Computed values

Task: estimate the r2SCAN + Landauer transport result for about 10 Å of melt-quenched Ti₂ON sandwiched between fcc Rh(111) contacts (the lowest in energy of 3 small samples, listed from the bottom up, close-packed rows parallel, the two leads aligned) (remark: this method missed its lab check on sharp joins of pure metals; a learned potential made the glass).
Answer: area-specific resistance 5.85 fΩ m², mean electron reflection probability 92.8 % and G/A (Landauer) 0.1588 ×10¹⁵ S/m²

Q: What does DD-r2SCAN give for Al on Si's site next to a vacancy of C in 4H-SiC (space group P63mc) (on the hexagonal site of Si and the quasi-cubic site of C, net spin 0 μB at charge -1 and 1 μB at charge -2, in a metastable form at charge -1) (remark: the spin is unsure; a lower electronic state was found; such barriers missed their lab check, and real ones can be far lower)?
A: The classical thermal barrier for electron capture from the 1D configuration-coordinate model, starting charge state -1 is 0.02 eV and the non-radiative electron-capture barrier by Marcus theory, starting from charge state -1 is 0.01 eV.

Task: estimate the r2SCAN+rVV10//rev-vdW-DF2 result for Si₂Cl₆(ads) → SiCl₂SiCl₃(ads) + Cl(ads) on Si-terminated Mo₃Si(110) at an Cl precoverage of 7.4 nm⁻² (1.35 nm² cell) (remark: the same calculation in rev-vdW-DF2 missed its lab check on clean surfaces' barriers; the barrier may be too high, as the path starts above the reactants' lowest state; the layer rearranges into a higher form than its reference, and a lower one may exist; it binds differently on the clean surface; the clean surface's value is doubtful).
Answer: coverage-induced shift of the transition-state energy from its clean-surface value, both relative to the gas phase 2.50 eV

Task: estimate the HSE06 on r2SCAN geometries result for a Zn atom (bonded to 4 O; 3.65 Å from the defect) at interstitial H (charge -1; as a hydroxyl; nearest metals Ga at 2.4 Å, Zn at 2.4 Å, Zn at 2.5 Å, Ga at 3.0 Å and Ga at 3.4 Å) in a-GaZnO (Ga:Zn = 2:1) (remark: such values missed their lab check; a learned potential made the glass; metals trap two of the electrons; includes a lasting rearrangement of the glass; the sign means little, as η is near 1).
Answer: C_Q(⁶⁷Zn) -4.4 MHz

Q: What does DFT-r2SCAN give for polar o-phase (Pca21) ZrO₂ containing uncompensated O vacancies at a site concentration of 1.56% ((111) film at -2% biaxial strain, Zr32O63 cell, lowest unconstrained path found for polarization reversal in 32 formula units) (remark: not checked against measurements; a path that begins at a vacancy wasn't tried)?
A: The activation barrier for ferroelectric switching is 26.3 meV per formula unit.

Q: What does r2SCAN ΔSCF give for a Zn atom (neighbours O at 1.94, 1.96, 2.01, 2.14 and 2.23 Å; nearest metal Ga at 2.75 Å) in amorphous In-Ga-Zn oxide (In:Ga:Zn = 1:4:1) (defect-free, quenched sample 6) (remark: not checked against measurements; a learned potential made the glass)?
A: The ΔBE(Zn 2p) relative to the Zn mean in the defect-free film is -0.09 eV.

Q: What does r2SCAN+rVV10 give for Al-doped anatase TiO₂ with 2 Al substituting for Ti and 1 oxygen vacancy per 8 formula units (lowest arrangement found, (001) film at -2% biaxial strain, space group P1, the ideal anatase cell's axes a ≤ b) (remark: this method missed its lab check; the anatase cell may be better seen as another phase, as it has trigonal-prismatic sites; the anatase cell is partly reconstructed; functionals give different forms of the anatase cell; r2SCAN+rVV10 missed a lab check of how strain shifts anatase's soft mode)?
A: The frequency of the soft mode polarized along c is 317 cm⁻¹ and the relative weight of the soft mode in the phonon part of the permittivity (E ∥ c) is 0.18.

Q: What does DFT-HSE06 give for the Zn-S pair (Zn_Si–S_Si) in silicon (net spin 1 μB at charge +1 and 0 μB at charge 0) (remark: such values missed their lab check)?
A: The ħω_eff, charge state q = +1, along the +1/0 configuration coordinate is 24 meV, the Franck–Condon shift d_FC in charge state 0, from the geometry of charge state +1 is 0.14 eV, the Huang–Rhys factor on the q = 0 potential energy surface, starting from the q = +1 structure is 5.2, the ħω_eff, charge state q = 0, along the +1/0 configuration coordinate is 28 meV and the emission FWHM at 0 K for electron capture in charge state +1 is 0.15 eV.

Task: estimate the RPBE on rescaled rev-vdW-DF2 geometries result for substitutional Br on a top-layer Ti site of the Si/Ti-terminated C54 TiSi₂(131) surface (axes a < b < c, Br relaxes off the site) (remark: the same calculation in rev-vdW-DF2 missed its lab check on pure metals; metastable, as the impurity lies lower away from the site).
Answer: E_sub (Br from HBr(g) − ½H₂(g), Ti to Ti(s)) 0.74 eV

Q: What does DFT-r2SCAN give for an O atom (bonded to 3 In and 1 Ga; 3.49 Å from the defect) at interstitial H (charge +1; as a hydroxyl; nearest metals In at 2.5 Å, In at 2.7 Å, In at 2.9 Å, In at 3.2 Å and In at 3.3 Å) in a-InGaO (In:Ga = 3:1) (remark: not checked against measurements; a learned potential made the glass; without the cell's charged background, about 0.2 eV higher per unit of positive charge; with the core hole its sign may differ)?
A: The initial-state contribution to the O 1s binding energy shift from the average over O atoms in the defect-free film is -0.15 eV and the initial-state O 1s core-level binding energy shift relative to the same atom in the defect-free structure is -0.04 eV.

Q: What does optB88-vdW on rev-vdW-DF2 geometries give for an ordered monolayer of the phosphonic acid C11H25O3P (R-PO(OH)2 → RPO3H* + ½ H2, R = undecyl) on unmodified iridium (111) (4.49 molecules per nm², 2 per cell) (remark: not checked against measurements; a thicker slab probably binds a little more strongly)?
A: The reaction energy per molecule relative to the uncoated surface and gas-phase molecules (negative = favorable) is -2.60 eV.

Task: estimate the r2SCAN on HSE06 geometries result for the Y-Cl pair (Y_Zr–Cl_O) in monoclinic zirconium dioxide (space group P2₁/c) (charge -1, spin 1/2, on the O site with 3 Zr at a mean 2.09 Å, about C1 symmetry, nucleus: Zr with 7 O at 2.00 to 2.34 Å, 3.29 Å from the atom with the most spin) (remark: not checked against measurements).
Answer: ⁹¹Zr nuclear quadrupole coupling constant (NQCC) 24.3 MHz